Computed values

Formula, Symmetry, Case, Method, Remark, Result, observed
CsO₂F₂, #12, -, HSE06, doubtful: it relaxed to a cell whose proportions differ from the given one's by over 8%, V/N 25 Å^3/atom, -
Ag2CuSbS4, I-42m, -, WC, -, elastic constant C33 90.40 GPa; elastic constant C44 21.99 GPa; ν (Hill average) 0.389; polycrystalline P-wave velocity 4.209 km s⁻¹; S-wave velocity of the polycrystalline material 1.794 km s⁻¹; θD from the mean sound velocity 214.9 K, -
RuNi₂Cu, #187, -0.5% biaxial strain in the (11-20) plane, HSE03, -, density of electronic states g(E) within roughly 0.2 eV on either side of the Fermi level 0.684 states/eV per atom; mean Fermi velocity ⟨vF⟩ 4.850 10⁵ m/s; energy relative to the unstrained structure 0.609 meV/atom; avg. in-plane stress (+ = tension) -1.757 GPa, -
wurtzite CdSe, -, -2.25% uniaxial strain along [11-20], HSE06, -, computed minimum direct energy gap 1.486 eV, unstrained CdSe (P63mc): band gap = 1.8 eV (0 K)